Q: What does PBEsol on HSE06 geometries give for interstitial nitrogen in elemental silicon (Si) (charge 0, spin 1/2, about Cs symmetry, nucleus: Si with 1 N at 1.78 Å and 4 Si at 2.33 to 2.65 Å, 2.65 Å from the atom with the most spin)?
A: The local spin population from Voronoi analysis is 0.025 electrons.

Task: estimate the PBEsol on HSE06 geometries result for a complex of a gallium vacancy and iron incorporated on the gallium sublattice in gallium(III) nitride (GaN) (charge -2, spin 3, about C1 symmetry, nucleus: N with 1 Fe at 1.84 Å and 2 Ga at 1.86 to 1.87 Å, 1.84 Å from the atom with the most spin) (remark: not a gapped ground state in this method).
Answer: a$_{iso}$(¹⁴N) 5.07 MHz, b(¹⁴N) in A∥ = a + 2b 1.13 MHz and local spin population from Voronoi analysis 0.394 electrons